Calculated properties

crystal, symmetry, case, method, remark, E_vac − E_CBM [eV]
(101̄0) Cs₃F₂Cl surface, P3̄m1, 11.4 Å thin film, HISS, -, 1.02
K2Na2ThO4, C2/m, "(001) surface, 14.2 Å film", r2SCAN, -, 0.73
(100) Cd₂HgS₃ surface, Cmc2₁, 6.2 Å thin film, N12, -, 3.95
(010) GaAl₃P₂Sb₂ surface, Cm, 8.2 Å thin film, TM, -, 4.18
ZnSbI, Cmcm, "free-standing 2D crystal, number of layers: 2", PBEsol+D3(BJ), doubtful: the result may have an error that comes from the set-up or the analysis, 4.04
(010) In₂SnTeO₈ surface, Cmmm, 7.0 Å thin film, HSE12s+SOC, -, 5.66
(101) SrHF surface, P4/nmm, 13.3 Å thin film, HSE06, -, 1.17
(110) RbLiO surface, Pnma, 9.2 Å thin film, N12-SX, -, 0.98
(010) InAl₂As₃ surface, Cc, 12.3 Å thin film, HSE06, -, 3.88
MgYCuP2, P3m1, "(11-20) surface, 12.0 Å film", WC, -, 3.08
AcPtI, -, free-standing 2D crystal, HISS, -, 4.16
LaPtSbO6, P312, "(11-20) surface, 5.3 Å film", r2SCAN+rVV10, -, 5.08
BeHg₄Te₅, -, "slab cut parallel to the (010) plane, ca. 9 Å thick, in the ordered crystal's own setting, outermost Te sites occupied by Se", r2SCAN, -, 4.48
(110) RbAg₃Se₂ surface, C2/m, 8.3 Å thin film, r2SCAN, -, 2.74
(110) TiNiGe half-Heusler surface, -, 11.9 Å thin film, r2SCAN+rVV10, -, 4.07
BiAsSe₃, R3m, "free-standing 2D crystal, number of layers: 3", mBEEF, doubtful, 5.26
(112̄0) Th₂N₂Se surface, P3̄m1, 8.0 Å thin film, HSE06, -, 2.02
MgHfN2, R-3m, "(10-10) surface, 3.7 Å film", r2SCAN, -, 3.00
(112̄0) Hg₃S₂Se surface, P3m1, 4.2 Å thin film, HSE06, -, 4.00
(112̄0) MgAuP surface, P3m1, 4.1 Å thin film, PBEsol, -, 4.21
KSrBr3, Cmcm, "(110) surface, 12.6 Å film", HSE06, -, 2.17
(110) ordered NaCl₀.₈Br₀.₂ surface, C2/m, 11.4 Å thin film, r2SCAN+D4, -, 1.56
(010) IrSb₂ surface, P2₁/c, 13.1 Å thin film, HSE12, -, 4.61
Hf₂Zr₃S₇Se₃, -, "substitutional vanadium on the Hf site (next to 2 S and 4 Se) in a sheet, substituted fraction x = 1/4", r2SCAN, -, 5.91
Hf₂Pt₂S₃Se₅, Cm, "free-standing 2D crystal, number of layers: 1", rVV10, doubtful, 5.10
(001) RhNbO₄ surface, P2/c, 10.2 Å thin film, vdW-DF-cx, -, 5.57
RbAuSeS2, C2/c, "(100) surface, 12.1 Å film", revTPSS, "doubtful: the cells may differ in a second way, such as a distortion that only some of them made, so their differences needn't come from the stated change", 3.15
(110) Ba₂AuP surface, Fm3̄m, 16.5 Å thin film, PBEsol, -, 2.45
(100) HgZnSeTe surface, Pmn2₁, 8.5 Å thin film, HSE06, doubtful: this k-mesh is coarse for a metal, 3.86
Rb2ReBr6, Fm-3m, "(110) surface, 11.1 Å film", HSE06, not the ground state, 4.11
MgCdS2, Pmc21, "(010) surface, 21.1 Å film", LDA, -, 4.54
(100) In₂GaAlTe₄ surface, I4̄2m, 8.3 Å thin film, r2SCAN, -, 4.82